First-principles data

Within DD-PBE0 on HSE06 geometries, a substitutional hafnium impurity at the aluminum site next to a substitutional yttrium impurity at the aluminum site in AlN (charge 0, spin 1/2, about C1 symmetry, nucleus: Al with 4 N at 1.86 to 1.90 Å, 3.14 Å from the atom with the most spin) (remark: the isotropic part lacks core polarization) is found to have an a_iso(²⁷Al) of 15.0 MHz and a ²⁷Al dipolar hyperfine coupling b (A∥ = a_iso + 2b) of 0.85 MHz.

Within DFT-HSE06, interstitial Co in alpha-Al2O3 [R-3c] (charge +1, spin 1, about S6 symmetry, nucleus: Al with 6 O at 1.84 to 2.01 Å and 1 Co at 2.18 Å, 2.18 Å from the atom with the most spin, mean of 2 alike) (remark: the isotropic part lacks core polarization) is found to have an a_iso(²⁷Al) of -17.9 MHz and a ²⁷Al dipolar hyperfine coupling b (A∥ = a_iso + 2b) of 0.94 MHz.

Within DD-PBE0 on HSE06 geometries, a substitutional aluminum impurity at the indium site next to a substitutional nitrogen impurity at the oxygen site in c-In2O3 (charge 0, spin 1/2, on the In site with 6 O at a mean 2.18 Å, about C1 symmetry, nucleus: Al with 5 O at 1.96 to 2.02 Å and 1 N at 2.01 Å, part of the defect, 2.01 Å from the atom with the most spin) (remark: the isotropic part lacks core polarization) is found to have an a_iso(²⁷Al) of -26.4 MHz and a ²⁷Al dipolar hyperfine coupling b (A∥ = a_iso + 2b) of 0.61 MHz.

Al on Si's site next to interstitial Na in α-quartz SiO2 [P3221] (charge -1, spin 1/2, about C1 symmetry, nucleus: Al with 4 O at 1.71 to 1.78 Å, part of the defect, 3.24 Å from the atom with the most spin) was studied in r2SCAN on HSE06 geometries (remark: this charge is never the stable one; the isotropic part lacks core polarization), where its a_iso(²⁷Al) equals 1.48 MHz and its ²⁷Al dipolar hyperfine coupling b (A∥ = a_iso + 2b) equals -0.26 MHz.

A substitutional aluminum impurity at the hafnium site next to a substitutional tungsten impurity at the hafnium site in baddeleyite-type HfO2 (charge 0, spin 1/2, about C1 symmetry, nucleus: Al with 6 O at 1.85 to 2.18 Å, part of the defect, 3.8 Å from the atom with the most spin) was studied in DD-PBE0 on HSE06 geometries (remark: the isotropic part lacks core polarization), where its a_iso(²⁷Al) equals 1.83 MHz and its ²⁷Al dipolar hyperfine coupling b (A∥ = a_iso + 2b) equals 0.47 MHz.

Al on Si's site next to B on Si's site in Si2N2O [Cmc21] (charge -1, spin 1/2, about C1 symmetry, nucleus: Al with 1 O at 1.71 Å and 3 N at 1.80 to 1.90 Å, part of the defect, 1.9 Å from the atom with the most spin) was studied in PBEsol on HSE06 geometries (remark: the isotropic part lacks core polarization), where its a_iso(²⁷Al) equals -18.6 MHz and its ²⁷Al dipolar hyperfine coupling b (A∥ = a_iso + 2b) equals 0.41 MHz.

Within r2SCAN on HSE06 geometries, Al on Ge's site next to N on Ge's site in diamond-cubic Ge [Fd-3m] (at the measured lattice, charge -1, spin 1/2, about Cs symmetry, nucleus: Al with 1 N at 1.90 Å and 3 Ge at 2.49 to 2.54 Å, part of the defect, 3.61 Å from the atom with the most spin) (remark: this charge is never the stable one; the isotropic part lacks core polarization) is found to have an a_iso(²⁷Al) of -5.04 MHz and a ²⁷Al dipolar hyperfine coupling b (A∥ = a_iso + 2b) of 0.77 MHz.